Task: estimate the HSE06 ΔSCF on r²SCAN geometries result for an O atom (neighbours Ga at 1.86 Å (which has 5 O), Ga at 1.88 Å (4 O), Ga at 2.01 Å (4 O); 2.1 Å from the defect) at an O vacancy (charge +2; the missing O was bonded to 3 Ga; nearest metals Ga at 1.9 Å, Ga at 2.2 Å, Ga at 2.9 Å, Ga at 3.0 Å and Ga at 3.2 Å) in amorphous-phase Ga2O3 (remark: not checked against measurements; a learned potential made the glass; includes a lasting rearrangement of the glass; without the cell's charged background, about 0.2 eV higher per unit of positive charge).
Answer: O 1s core-level binding energy shift relative to the O average in the defect-free film 0.69 eV

Task: estimate the LAK ΔSCF on r²SCAN geometries result for an O atom (neighbours Zn at 1.90 Å (which has 4 O), Zn at 1.96 Å (4 O), Zn at 2.01 Å (3 O), Zn at 2.06 Å (5 O); 3.57 Å from the defect) at an O vacancy holding one H (charge -1; as H on metal; the missing O was bonded to 1 Ga and 3 Zn; nearest metals Zn at 1.8 Å, Zn at 1.9 Å, Zn at 1.9 Å, Ga at 2.3 Å and Zn at 3.2 Å) in non-crystalline Ga-Zn oxide of metal composition Ga:Zn = 1:2 (remark: not checked against measurements; a learned potential made the glass; metals trap two of the electrons, and in HSE06 such forms are almost never as stable as charge +1; without the cell's charged background, about 0.2 eV higher per unit of positive charge).
Answer: O 1s core-level binding energy shift relative to the O average in the defect-free film -0.95 eV